{"compound": "4H-carborundum", "space_group": "P63mc", "system": "B–vacancy complex (B_C–Vac_C), energetically preferred configuration in each charge state", "method": "r²SCAN", "remark": "not checked against measurements", "relaxation volume ΔV_rel of the 0 charge state [Å³]": 3.6, "biaxial strain coefficient of the formation energy, (001) plane, tensile strain positive, charge state q = 0 [meV/%]": -55, "strain derivative of the defect formation energy for uniaxial stress along [100] (tensile strain positive), charge state 0, minimum over defect orientations [meV/%]": -60, "rate of change of the formation energy with uniaxial-stress tensile strain along [100], q = 0, highest value over orientations [meV/%]": 49}
{"compound": "cyclo[CH(O)CHCHCHCHCH]_ad + O_ad → cyclo[CCHCH(O)CHCHCH]_ad + OH_ad on the (321) surface of Mo", "method": "optB88-vdW//rev-vdW-DF2", "remark": "not checked against measurements", "reaction energy relative to isolated adsorbed species, without coadsorbate interactions [eV]": 0.79}
{"compound": "bare TiN(100)", "system": "reaction Mo(NMe2)4 → C8H23MoN4* + H* (by C-H scission, on the surface's metal atoms; Mo(NMe2)4 = tetrakis(dimethylamido)molybdenum) at a full inhibitor layer of bis(dimethylamino)dimethylsilane (bound by SiMe2(NMe2)2 → SiC4H12N* + C2H6N*; 1.1 per nm²), 1.78 nm² cell", "method": "rev-vdW-DF2//r2SCAN+rVV10", "remark": "not checked against measurements; its electronic state is in doubt; other bonds change too", "reaction energy to the adsorbed products, relative to the separated reactants [eV]": 0.22}
{"compound": "amorphous oxide with a metal composition of In:Ga:Zn = 2:1:1", "system": "O atom (bonded to 1 In, 1 Ga and 1 Zn at 1.83 to 2.11 Å), quenched sample no. 4, free of defects", "method": "LAK on r2SCAN geometries", "remark": "such values missed their lab check; a learned potential made the glass", "¹⁷O quadrupolar coupling constant C_Q [MHz]": -4.27}
{"compound": "the reaction W(OH)F4* + H* → WF4* + H2O* on Si-terminated tetragonal WSi2(112)", "method": "RPBE//rev-vdW-DF2", "remark": "only an estimate, as no saddle converged", "transition-state energy relative to the separately adsorbed reactants [eV]": 1.92}
{"compound": "an isolated pair of neutral Ru and Lu atoms", "system": "lowest electronic state found, spin-unrestricted", "method": "scalar-relativistic r2SCAN", "net number of unpaired spins at a separation of 0.35 Å": 1, "net number of unpaired spins at a separation of 0.4 Å": 3, "net number of unpaired spins at a separation of 0.45 Å": 1, "net number of unpaired spins at a separation of 0.5 Å": 1, "net number of unpaired spins at a separation of 0.6 Å": 1, "net number of unpaired spins at a separation of 0.7 Å": 1}
{"compound": "Al3Ti (titanium trialuminide)", "space_group": "I4/mmm", "system": "(103) face, outer planes as cut: Al/Al/Ti/Al at depths of 0.0/0.6/1.1/1.7 Å, axes: 3.8 × 3.8 × 8.6 Å", "method": "optB88-vdW//rev-vdW-DF2", "remark": "not checked against measurements", "vacuum work function [eV]": 4.47}
{"compound": "dangling bond of Si3≡Si• type near the Si(001)/SiO2 interface (model 3)", "system": "located in Si, interface 2 at a distance of 0.9 Å", "method": "HSE", "remark": "one site in one model; one charge is only metastable; this method failed its lab check", "Fermi energy relative to the Si VBM at which charge states +1 and 0 are equally stable [eV]": -0.12, "separation of the Si conduction-band bottom from the +1/0 charge-state transition level, E_CBM − ε [eV]": 1.25, "E(+1/0) − EV, with EV of amorphous SiO2 [eV]": 4.03, "energy from the +1/0 transition level up to the amorphous SiO2 CBM [eV]": 3.45}
{"compound": "one tantalum atom on an unsupported, defect-free monolayer of 1T-HfSe2", "system": "at its adsorption site", "method": "r2SCAN+rVV10", "Ta Bader charge [e]": 0.90, "site-projected moment of Ta (Hirshfeld scheme) [Bohr magnetons]": 0.40, "total spin magnetic moment [Bohr magnetons]": 1, "shortest Ta–Se distance d_min [Å]": 2.44, "shortest Ta–Hf distance d_min [Å]": 2.96}
{"compound": "amorphous SiO2 with 4.1 OH per nm²", "system": "surface Si atom (bonded to 3 O, and to S of the adsorbate; 1.3 Å below the adsorbate-free surface's top heavy atom) beside adsorbed atomic S, coverage 0.69 per nm²", "method": "r2SCAN+rVV10", "remark": "one small patch, and a learned potential made the glass; the surface is metastable, as it has a lower form; a bond of the surface opens", "length of the shortest silicon–oxygen bond [Å]": 1.60, "maximum bond distance r_max(Si–O) [Å]": 1.64, "Si–S bond length to the adsorbate [Å]": 2.15}
{"compound": "bare a-InGaZnO4 slab", "system": "etch step *In + *OH + HCl(g) → *In-Cl + H2O(g) (HCl turning OH into H2O, with its Cl going to In; once the site has reacted with 1 HCl), 1.16 nm² surface cell", "method": "transition-state theory on rev-vdW-DF2//r2SCAN+rVV10", "remark": "not checked against measurements; one patch of a glass that a learned potential made; the products lie above the transition state; the reference surface relaxed to a lower form", "log10 of the rate of passing over the activation barrier in s⁻¹ per available site, gas reactant at 1 Torr, 250 °C": 4.9, "log10 of the rate of passing over the activation barrier in s⁻¹ per available site, gas reactant at 1 Torr, 600 °C": 3.9, "common logarithm of the elementary-step rate constant in s⁻¹ at 25 °C, referenced to the adsorbed state": 7.2, "common logarithm of the elementary-step rate constant in s⁻¹ at 250 °C, referenced to the adsorbed state": 9.4, "common logarithm of the elementary-step rate constant in s⁻¹ at 600 °C, referenced to the adsorbed state": 10.6}
{"compound": "gas-phase reaction TaMe2 → TaMe + Me", "method": "ωB97M(2)//PBE0-D3(BJ)", "remark": "a ground state's spin is unsure", "DH_298 (bond dissociation enthalpy) [kJ/mol]": 306.6}
{"compound": "Cu_5 on clean Ge(100)-p(2×2) with buckled dimers", "system": "most stable 3D or vertical isomer", "method": "r2SCAN+rVV10", "remark": "may include a change of the surface itself; an atom lies within the surface", "shortest Cu-Cu distance in the cluster [Å]": 2.39, "shortest distance to a surface Ge atom [Å]": 2.42, "net atomic charge summed over the cluster, Bader method [e]": 0.45, "net Hirshfeld spin moment of the cluster [Bohr magnetons]": 0.0, "metal–support adhesion energy of the whole cluster, with the free cluster held in its adsorbed shape (positive if bound) [eV]": 9.16}
{"compound": "adsorbed CO on Si-terminated IrSi(011), with lattice axes ordered b < a < c", "system": "surface cell area 1.57 nm²", "method": "rev-vdW-DF2", "remark": "the surface itself rearranges; at best metastable in rev-vdW-DF2; a forced packing, past saturation", "work function for an areal density of 15.3 adsorbates per nm² [eV]": 5.26, "mean atoms-in-molecules (Bader) net charge per adsorbate at 15.3 per square nanometre [e]": -0.47}
{"compound": "Ti substituting for B in free-standing single-layer h-BN", "method": "rev-vdW-DF2", "remark": "depends on the cell's size; a lower bound, as the guest's own compounds aren't counted; not checked against measurements", "neutral-state formation energy at B-rich chemical potentials, with hexagonal close-packed titanium as the Ti source [eV]": 3.58, "neutral-state formation energy at N-rich chemical potentials, with hexagonal close-packed titanium as the Ti source [eV]": 1.03}
{"compound": "lone copper atom on a free-standing one-layer 1H-MoSe2 membrane with one vacant Se column (two Se atoms missing)", "method": "RPBE on r2SCAN+rVV10 geometries", "remark": "not checked against measurements", "energy barrier for passing through the monolayer from the landing site [eV]": 2.36}
{"compound": "cyclo[C(C(C)(CH3))CHCHC(CO)CHCH]_ad → cyclo[C(C(C)(CH2))CHCHC(CO)CHCH]_ad + H_ad on the (10-11) surface of Ru", "method": "rev-vdW-DF2", "remark": "this method missed its lab check", "energy barrier for the surface reaction from the adsorbed initial state [eV]": 0.68}
{"compound": "amorphous form of Ga2O3", "system": "O atom (bonded to 3 Ga; 3.29 Å from the defect) at an O vacancy holding one H (charge -1; as H on metal; the missing O was bonded to 3 Ga; nearest metals Ga at 1.7 Å, Ga at 1.9 Å, Ga at 2.3 Å, Ga at 3.4 Å and Ga at 3.6 Å)", "method": "r²SCAN", "remark": "such values missed their lab check; a learned potential made the glass; metals trap two of the electrons, and in HSE06 such forms are almost never as stable as charge +1", "¹⁷O quadrupolar coupling constant C_Q [MHz]": 4.87, "η (EFG)": 0.20}
{"compound": "Si(111), with one H on each top Si atom", "system": "etch step (*Si)3Si• + BCl3(g) → (*Si)3SiCl + BCl2(g) (the dangling bond taking Cl from BCl3), 1.15 nm² cell", "method": "HSE06-D3(BJ)//r2SCAN+rVV10 with a ωB97M-V cluster correction", "remark": "not checked against measurements", "ΔE (separated reactants → separated products) [eV]": 0.84, "energy of reaction from infinitely separated reactants to surface-bound products prior to desorption [eV]": 0.58, "desorption energy E_des of the volatile product [eV]": 0.26}
{"compound": "free-standing rutile (P42/mnm) TiO2(100) slab with 6 cation layers", "system": "cell: 2×2, cell area: 54 Å², H2O uptake: 5 per face per cell", "method": "PBEsol on r2SCAN+rVV10 geometries", "remark": "not checked against measurements; some molecules are loosely bound and turn easily; sensitive to the arrangement of H", "absolute vacuum-level difference between the two surfaces [eV]": 0.01}
{"compound": "Al(OMe)3 adsorbed on hydroxylated α-Al2O3(0001), with 15.3 bridging OH per nm²", "system": "adsorbed as the whole molecule, 0.73 per square nanometre", "method": "HSE06-D3//r2SCAN+rVV10", "remark": "not checked against measurements; counts from the monomer, though the vapour can be largely dimers", "energy of adsorption, negative when adsorption is favorable [eV]": -2.77}
{"compound": "borosilicate glass with four B to 15 Si (modelled as Si30B8O72)", "system": "reaction B-O + H2O → B-OH + H-O of one molecule with one B-O bond, at one 1.36 Å bond picked as typical, with the attacked B bonded to 3 O, and the leaving O to 1 B and 1 Si at an angle of 150° to the bond", "method": "transition-state theory on r2SCAN+rVV10", "remark": "not checked against measurements; the glass is a bond-switching model; no tunnelling or back reaction", "pre-exponential factor including the ZPE term at 25 °C (log10 of the value in s⁻¹)": 14.7, "base-10 logarithm of the unimolecular rate constant in s⁻¹ for reaction of the pre-reactive complex at 400 °C": 5.3, "log10(r/s⁻¹) for the per-bond rate r at 400 °C and an equilibrium gas pressure of 1 bar": 0.7, "pre-exponential factor including the ZPE term at 400 °C (log10 of the value in s⁻¹)": 13.7, "base-10 logarithm of the unimolecular rate constant in s⁻¹ for reaction of the pre-reactive complex at 900 °C": 8.5, "log10(r/s⁻¹) for the per-bond rate r at 900 °C and an equilibrium gas pressure of 1 bar": 2.6}
{"compound": "surface reaction Al(C2H5)(ads) + H(ads) → Al(ads) + C2H6(ads) on Al-terminated RuAl(100)", "method": "r2SCAN+rVV10//rev-vdW-DF2", "remark": "the same calculation in rev-vdW-DF2 missed its lab check; a lower minimum lies just before the saddle", "transition-state energy relative to the separately adsorbed reactants [eV]": 1.32}
{"compound": "NbRh", "space_group": "P2/m", "method": "LAK", "remark": "not checked against measurements; the lattice has imaginary phonons at 295 K in one or more functionals", "ballistic conductance per unit area across the (001) plane [×10¹⁵ S/m²]": 0.745, "ballistic conductance per unit area across the (100) plane [×10¹⁵ S/m²]": 1.00, "ballistic conductance per unit area across the (010) plane [×10¹⁵ S/m²]": 1.02, "ballistic conductance per unit area across the (110) plane [×10¹⁵ S/m²]": 1.07, "ballistic conductance per unit area across the (101) plane [×10¹⁵ S/m²]": 0.881, "ballistic conductance per unit area across the (011) plane [×10¹⁵ S/m²]": 1.00}
{"compound": "interstitial C at the coincidence interface of tetragonal MoSi2(110) with Ru(0001)", "system": "one solute atom per 1.24 nm², matched at 7:19 surface cells, rotated by 4.2°, Ru strained by 1.6% and 1.3%", "method": "r²SCAN", "remark": "not checked against measurements; an idealized interface, with no sites tried inside the Ru; the conductor would break within itself first", "free-surface segregation energy from an interstitial site in bulk MoSi2 (negative if bound) (solute on the Ru fracture surface) [eV]": -4.67}
{"compound": "decomposition of adsorbed CH3C(CH2)(CH3)N to adsorbed CH3C(CH3)N and adsorbed CH2 on the W(110) surface", "method": "optB88-vdW//rev-vdW-DF2", "remark": "not checked against measurements", "reaction energy relative to isolated adsorbed species, without coadsorbate interactions [eV]": -0.34}
{"compound": "the gas-phase dissociation GeF2I2⁺ → GeF2I + I⁺", "method": "ωB97M-V//ωB97X-D3(BJ)", "remark": "not checked against measurements", "energy of dissociation at 0 K [eV]": 2.66}
{"compound": "cristobalite-like germanium(IV) selenide", "space_group": "I-42d", "system": "Si atom occupying a Se lattice site (Si_Se)", "method": "G₀W₀@r2SCAN + r2SCAN+rVV10 relaxation energies", "remark": "a charge may not be stable; not converged with the cell's size; not checked against measurements", "(1+/2+) thermodynamic transition level above the valence band edge [eV]": 0.67, "(0/1+) thermodynamic transition level above the valence band edge [eV]": 0.58, "(1−/0) thermodynamic transition level above the valence band edge [eV]": 1.75, "(2−/1−) thermodynamic transition level above the valence band edge [eV]": 1.64}
{"compound": "a-Ta2O5 with an OH site density of 4.7 sites/nm²", "system": "reaction O-H* + Hf(NMe2)4 → O-Hf(NMe2)3* + HNMe2 (Hf(NMe2)4 = tetrakis(dimethylamido)hafnium) at a full inhibitor layer of acetylacetone (enol) (bound by Hacac + OH* → C5H7O2* + H2O; 3.1 per nm²), less one molecule per cell,, in-plane cell area 1.27 nm², pressure of the gas 10 Pa", "method": "transition-state theory on optB88-vdW//r2SCAN+rVV10", "remark": "not checked against measurements; one patch of a glass that a learned potential made; other bonds change too; the slab has a lower form; with estimated vibrations", "log10 of the rate constant of the reverse reaction in s⁻¹ at 250 °C": 8.3, "common logarithm of k_des in s⁻¹ for the volatile product at 250 °C": 12.8, "log10 of the probability of reaction per gas-surface collision at 250 °C": 0.0}
{"compound": "B out-diffusion at the Al/Ni-terminated NiAl(110) surface", "system": "1.4 B atoms/nm², from the most stable subsurface site within 2.15 Å of the surface to the most stable surface site", "method": "r2SCAN+rVV10 on rescaled rev-vdW-DF2 geometries", "remark": "not checked against measurements", "overall activation barrier Ea (not ZPE-corrected) [eV]": 0.13}
{"compound": "ZrN", "space_group": "Fm-3m", "system": "Zn on N's site", "method": "PBEsol on r2SCAN geometries", "remark": "not checked against measurements", "solution energy of Zn relative to bulk Zn and N2 [eV]": 6.63}
{"compound": "the gas-phase reaction BCl3 + NH3 → BCl2(NH2) + HCl", "method": "PBE0-D3(BJ)", "size of the imaginary frequency along the reaction coordinate at the transition state [cm⁻¹]": 864, "transition-state N-H bond length (bond being broken) [Å]": 1.221, "transition-state B-Cl bond length (bond being broken) [Å]": 2.615, "forming Cl-H bond length in the transition state [Å]": 1.614, "forming B-N bond length in the transition state [Å]": 1.503}